Simulation summary

PBEsol+U gives high-cristobalite aluminium orthophosphate a lowest Γ-point phonon frequency excluding acoustic modes (imaginary reported as negative) of -81.51 1/cm. DFT (PBEsol) predicts that Rh3Mg2In in P4/mmm has a lowest Γ-point phonon frequency excluding acoustic modes (imaginary reported as negative) of 102.3 1/cm, a ρab (phonon-limited, 300 K) of 4.540 μΩ·cm, a phonon-limited resistivity along the c axis at 300 K of 5.606 μΩ·cm, a λe-ph of 0.141 and an electronic MFP λe (T = 300 K) of 22.38 nm. HSE06 hybrid DFT gives HfPdAgIn in F-43m a lowest Γ-point phonon frequency excluding acoustic modes (imaginary reported as negative) of 101.3 1/cm. MACE-MPA-0 (machine-learned potential) predicts that Cd2Ag2Ba3As4 in P-3m1 has a lowest Γ-point phonon frequency excluding acoustic modes (imaginary reported as negative) of 33.75 1/cm. HISS gives In2LuLa5N2 in I4/mmm a lowest Γ-point phonon frequency excluding acoustic modes (imaginary reported as negative) of 37.63 1/cm. r2SCAN meta-GGA gives Zn5S2SeTe2 in R3m (+0.5% uniaxial strain along [1-100]) a lowest Γ-point phonon frequency excluding acoustic modes (imaginary reported as negative) of 34.78 1/cm. DFT (PBEsol) predicts that ordered In0.6Ga0.2Al0.2N in R3m (+1.5% equibiaxial strain in (10-10)) has a lowest Γ-point phonon frequency excluding acoustic modes (imaginary reported as negative) of 57.29 1/cm. DFT (PBEsol) gives Fe3Cu3Sb2As in P-6 (remark: not the ground state) a lowest Γ-point phonon frequency excluding acoustic modes (imaginary reported as negative) of -25.93 1/cm.